Simulation summary

formula; symmetry; case; functional; remark; calculated band gap [eV]
Ag5Cu3; I4mm, tetragonal; (100) surface, 5.9-Å-thick slab; DFT (r2SCAN); -; 0.00
WV2IrO8; Imm2, orthorhombic; (100) surface, 9.8-Å-thick slab; HISS; -; 0.00
V2TaNbO8; Immm, orthorhombic; (001) surface, 10.0-Å-thick slab; hybrid DFT (HSE06); doubtful; 0.54
Li3Ba2NbN4; C2/c; (001) surface, 14.3 Å film; optB88-vdW; -; 1.57
RuAl8; I4/mmm, tetragonal; (110) surface, 11.9-Å-thick slab; hybrid DFT (HSE06); -; 0.00
MnPd4; I4/m, tetragonal; (110) surface, 8.6-Å-thick slab; DFT-PBEsol; not the ground state; 0.00
HfNb2Sn; P2_1/m, monoclinic; (100) surface, 12.7-Å-thick slab; HSE12; -; 0.00
InGa2Sb3; Cmc21; (010) surface, 11.4 Å film; hybrid DFT (HSE06); -; 0.82